r2SCAN+rVV10 predicts that cubic CaTe(100) on a cubic BaTe(100) substrate has a work of separation per unit area of 0.341 J/m2, a minimum distance across the interface d<sub>min</sub> of 3.53 Å and an interface dipole barrier of 0.224 eV.
r2SCAN+rVV10 gives P-3m1 Sb2Te(0001) on P63mc ZnS(0001)A [4H polytype] a minimum distance across the interface d<sub>min</sub> of 2.44 Å and an interface dipole barrier of -0.416 eV.
Measurements on the interface of Si with HfO2 find a valence band offset of 3.1 eV (in size, film, XPS). Measurements on the interface of Si with HfO2 (amorphous) find a conduction band offset of 1.55 eV (HfO2's edge is the higher, film). r2SCAN+rVV10 with HSE06 band edges predicts that P42/nmc HfO2(100) on Fd-3m Si(100), fit 2 has a valence band lineup (HfO<sub>2</sub> measured from Si) of -4.61 eV and a conduction band lineup (HfO<sub>2</sub> measured from Si) of 0.580 eV.
r2SCAN+rVV10 predicts that rhombohedral MgTiO<sub>3</sub>(01-12) on a cubic GaP(110) substrate has a work of separation per unit area of 0.577 J/m2, a minimum distance across the interface d<sub>min</sub> of 1.95 Å and an interface dipole barrier of -1.00 eV.
r2SCAN+rVV10 with HSE06 band edges predicts that Pm-3m SrZrO3(100) on Fm-3m CsF(100) has a valence band lineup (SrZrO<sub>3</sub> measured from CsF) of 2.43 eV and a conduction band lineup (SrZrO<sub>3</sub> measured from CsF) of -0.0676 eV.
r2SCAN+rVV10 with HSE06 band edges predicts that a wurtzite-derived Mg<sub>2</sub>PN<sub>3</sub>(100)/B3 AlSb(110) heterostructure has a valence band lineup (Mg<sub>2</sub>PN<sub>3</sub> measured from AlSb) of -1.64 eV and a conduction band lineup (Mg<sub>2</sub>PN<sub>3</sub> measured from AlSb) of 1.95 eV.
HSE06 with r2SCAN's spin-orbit shift gives a vertical HfS<sub>2</sub>/SnSe<sub>2</sub> heterostructure of monolayers a calculated band gap E<sub>g</sub> of SnSe<sub>2</sub> of 1.45 eV and a calculated band gap E<sub>g</sub> of HfS<sub>2</sub> of 2.01 eV.
r2SCAN predicts that tetragonal ordered Ta<sub>0.5</sub>Nb<sub>0.5</sub>Al<sub>3</sub> (P4/mmm, No. 123) has an average volume per atom of 15.7 Å³/atom.